{"compound": "TlAc2I2", "space_group": "P-3m1", "method": "rev-vdW-DF2", "energy of formation [eV/atom]": -0.98}
{"compound": "ThAl2Si2", "space_group": "P-3m1", "method": "r2SCAN", "volume [Å³/atom]": 21.0}
{"compound": "K3Ir4Ge4", "space_group": "I-43m", "system": "(110) surface, another cut", "method": "r2SCAN+rVV10", "surface energy [J/m2]": 1.03}
{"compound": "Ca2BiI", "space_group": "Fd-3m", "method": "r2SCAN", "net moment [μB/atom]": 0.00}
{"compound": "HfO2: monoclinic HfO2 with 1 F and 2 H added, in charge state +1, structure 595fac", "method": "Our DFT code (PBEsol)", "energy from the start [eV]": -0.24}
{"compound": "AlHO", "space_group": "I4/mmm", "method": "HSE06", "computed band gap [eV]": 5.97}
{"compound": "NiO2", "space_group": "P-3m1", "method": "PBE", "density [g/cm³]": 4.04, "cohesive energy [eV/atom]": 4.37}
{"compound": "Cs3TeI", "space_group": "P2_1/m", "method": "r2SCAN+rVV10", "density [g/cm³]": 4.17, "cohesive energy [eV/atom]": 2.65}
{"compound": "Cs6Pb2O5", "space_group": "C2/m", "method": "r2SCAN+rVV10", "net moment [μB/atom]": 0.00}
{"compound": "Na7AuSc6O14", "space_group": "P-1", "method": "r2SCAN", "energy of formation [eV/atom]": -2.74}
{"compound": "GeSi (0.95 µm, 1e15 cm⁻³ doping)", "method": "VASP (PBE)", "remark": "an upper limit", "log10 of the tunnelling current at breakdown [A/cm²]": -20}
{"compound": "BaNiGa3", "space_group": "I4mm", "method": "r2SCAN", "volume [Å³/atom]": 20.7}